Calculated properties

compound	space group	case	theory	remark	result
OSn₂	P-3m1, #164	-	LDA	-	wavenumber of the lowest-lying optical phonon at the Brillouin zone centre (negative if imaginary) -152.6 cm⁻¹
MgO₆SnTiZn	R3, #146	-	MACE-MPA-0 (machine-learned potential)	-	bulk modulus B 121 GPa
TaIrRhNi	Pmmm	-	SevenNet-l3i5 (machine-learned potential)	-	wavenumber of the lowest-lying optical phonon at the Brillouin zone centre (negative if imaginary) 84.78 cm⁻¹
barium orthothiophosphate	R-3m, #166	-	r2SCAN+D3(BJ)-ATM	-	mean atomic volume 25.1 A^3/atom
AlN₄Sc₂Y	R3m, #160	-	PBEsol	-	formation energy from the elements -1.72 eV per atom
As₂Cu₃O₈	P-1, #2	-	HSE06	not the ground state	highest spin magnetic moment among all atomic sites 0.788 Bohr magnetons
K₂NbO₆Ta	Imm2, #44	-1% (010) biaxial strain	DD-r2SCANH+SOC	doubtful: the cell's symmetry or starting geometry may have kept it from a lower structure	computed direct gap Eg,dir 3.646 eV
CdMg₂Te₄Zn	P-42m, #111	-	r²SCAN	-	harmonic average of the effective mass of holes over crystal directions 0.340 m_e